{"formula": "InTaO4 (indium tantalate)", "sg": "C2", "xc": "LC-ωPBE", "remark": "doubtful: the run may have ended in a false, metastable or unconverged electronic or spin state", "calculated band gap E_g [eV]": 10.11}
{"formula": "HfNbIr6", "sg": "Fm-3m", "xc": "r²SCAN", "atomic volume [Å^3/atom]": 15.1}
{"formula": "Si3TeO8", "sg": "C2", "case": "fixed TeSe3O8 cell", "xc": "HSE", "remark": "doubtful", "orientationally averaged effective hole mass (harmonic average) [m0]": 1.768}
{"formula": "Ti3Zr3VBi2", "sg": "P-62m", "xc": "SOGGA", "heat of formation [eV per atom]": -0.27}
{"formula": "Cd5Pb2Se7", "sg": "R3m", "xc": "PET-MAD-S 1.6 (machine-learned potential)", "lowest zone-center optical phonon frequency (negative if imaginary) [1/cm]": -27.10}
{"formula": "Cu2VSeS3", "sg": "Cm", "xc": "r²SCAN+D3(BJ)", "R at 589 nm [%]": 31.04, "refractive index at 589 nm": 3.143, "extinction coefficient κ (λ = 589 nm)": 1.033, "refractive index at 193 nm": 1.691, "extinction coefficient κ (λ = 193 nm)": 1.129}
{"formula": "AlSCl", "sg": "R3m", "xc": "HSE06+D3", "atomic volume [Å^3/atom]": 23.8}
{"formula": "Pb3ZnSe2Te2", "sg": "Pmm2", "case": "fixed Hg3ZnSe2Te2 cell", "xc": "MS-B86bl", "D(E) averaged from about 0.2 eV below to about 0.2 eV above E_F [states/eV per atom]": 0.394}